First-principles data

## rock-salt TiN (Fm-3m), Ta substituting for Ti, 1 in 16
PBEsol results
DOS within ~0.4 eV of E_F: 0.411 states/eV per atom

## HfTiSi₂ (P2₁/m)
PBEsol results
remark: doubtful: the average over energy may be far from the value at the Fermi level itself, and can even change the other way
DOS within ~0.4 eV of E_F: 0.369 states/eV per atom

## Nb₄Se₃S₅, 2D sheet
GFN1-xTB (tight binding) results
DOS within ~0.4 eV of E_F: 0.975 states/eV per atom

## HfZrTiN₃ (P3m1), neutral titanium antisite on the hafnium site (TiHf), calculated in a cell of 24 atoms
r2SCAN results
DOS within ~0.4 eV of E_F: 0.362 states/eV per atom

## ZrWO₄ (Pc)
PBEsol results
DOS within ~0.4 eV of E_F: 0.353 states/eV per atom

## MoNbSe₄ (P6̄m2), bismuth substituting for molybdenum (BiMo), 1/4 substitution
GFN1-xTB (tight binding) results
remark: doubtful: it relaxed to a cell whose proportions differ from the given one's by over 8%
DOS within ~0.4 eV of E_F: 0.741 states/eV per atom

## Hf₆ZrInN₈ (Fm3̄m)
TPSS results
DOS within ~0.4 eV of E_F: 0.295 states/eV per atom

## SnSi₃C₂Ge₂ (P3m1), antimony substituting for tin (SbSn), 1/4 substitution
PBEsol results
DOS within ~0.4 eV of E_F: 0.188 states/eV per atom

## pentatantalum trisilicide (Ta₅Si₃) (Fmmm), neutral tantalum vacancy (VTa) (11-fold site), calculated in a cell of 32 atoms
PBE results
DOS within ~0.4 eV of E_F: 0.357 states/eV per atom

## TaTi₃N₄ (P3̄m1), neutral tantalum vacancy (VTa), calculated in a cell of 32 atoms
LDA (VWN) results
DOS within ~0.4 eV of E_F: 0.600 states/eV per atom

## Sr₂Pd₂In (C2/c), silver substituting for palladium (AgPd), 25% Ag doping
PW91 results
DOS within ~0.4 eV of E_F: 0.521 states/eV per atom

## PdTa₂S₄Se₂ (Cm), hafnium substituting for tantalum (HfTa) (next to 3 S and 4 Se), 25% Hf doping
PBE+D3(BJ) results
remark: doubtful
DOS within ~0.4 eV of E_F: 0.235 states/eV per atom

## Pt₅TlSi (P4/mmm), lead substituting for thallium (PbTl), biaxially strained by +2.25% in the ordered crystal's own (001) plane, 1 out of 4
PBEsol results
remark: doubtful
DOS within ~0.4 eV of E_F: 0.403 states/eV per atom

## CrSi2 (I4/mmm), neutral H interstitial, 27-atom cell
r2SCAN results
DOS within ~0.4 eV of E_F: 0.131 states/eV per atom

## Si₃C (P4̄m2), arsenic substituting for silicon (AsSi) (next to 2 C), +1.2% (001) epitaxial strain, dopant fraction 1/24
PBEsol results
DOS within ~0.4 eV of E_F: 0.143 states/eV per atom

## Si₂CGe (P3m1), neutral germanium vacancy (VGe), calculated in a cell of 36 atoms
PBE results
DOS within ~0.4 eV of E_F: 0.176 states/eV per atom

## PdNi₂ (P3̄m1)
PBE results
DOS within ~0.4 eV of E_F: 1.487 states/eV per atom
spin polarization P close to the Fermi level: -66.65 %
largest single-site spin moment (m_max): 0.770 Bohr magnetons

## calcite-type iron borate, silicon substituting for boron (SiB), 25% Si doping
PBEsol results
remark: not the ground state; doubtful: two programs disagree under PBEsol
DOS within ~0.4 eV of E_F: 0.487 states/eV per atom
spin polarization P close to the Fermi level: -90.16 %

## Au3AgIn (P3m1), neutral Ag vacancy, 30-atom cell
PBE results
DOS within ~0.4 eV of E_F: 0.292 states/eV per atom

## AuCu₂Bi₃ (P3̄m1), lithium substituting for copper (LiCu) (next to 2 Au and 6 Bi), 8.33% Li doping
PBEsol results
DOS within ~0.4 eV of E_F: 0.407 states/eV per atom

## NbMoS₄ (P6̄m2), bismuth substituting for sulfur (BiS) (next to 3 Mo), 6.25% Bi doping
LAK results
DOS within ~0.4 eV of E_F: 0.457 states/eV per atom

## WCrB₈ (C2/m), carbon substituting for boron (CB) (site 2 of 4), 4.17% C doping
LDA results
DOS within ~0.4 eV of E_F: 0.140 states/eV per atom

## TaWS₂Se₂ (P3m1), neutral sulfur vacancy (VS) (next to 3 W), calculated in a cell of 24 atoms
LDA results
DOS within ~0.4 eV of E_F: 0.412 states/eV per atom

## Nb₄TaVC₂N₄ (Cm)
r2SCAN results
DOS within ~0.4 eV of E_F: 0.467 states/eV per atom
mixing energy relative to Nb₂VCN₂ and Nb₂TaCN₂ in the Amm2 structure: 0.278 meV/atom